Calculated properties

When monoclinic InGaAl8As4Sb6 [No. 6] is calculated with revTPSS (remark: doubtful: it includes the strain energy of another functional's geometry), the heat of formation is -0.17 eV/atom. When Mg$_{6}$Y$_{6}$PdPtAg$_{2}$Al$_{2}$ [#174] is calculated with DFT-PBEsol, the heat of formation is -0.48 eV/atom. When YNi$_{2}$Al$_{2}$ [#139] is calculated with DFT-PBEsol, the heat of formation is -0.58 eV/atom. We ran r2SCAN+SOC on MgAuIn [#216] and found that its heat of formation is -0.48 eV/atom.